Computed values

When tetragonal MgAu2SiTe4 (I-4) is calculated with HSE06, the energy of formation is -0.31 eV per atom.

We ran r²SCAN-L on trigonal PbGe5Si2 (P3m1) (remark: doubtful: it includes the strain energy of another functional's geometry) and found that its energy of formation is 0.15 eV per atom.

When orthorhombic SnPbBaO4 (Cmcm) is calculated with SevenNet-0 (machine-learned potential), the energy of formation is -1.84 eV per atom.

When rhombohedral Al2RhNi (R3m) is calculated with RPA@r²SCAN, the energy of formation is -0.26 eV per atom.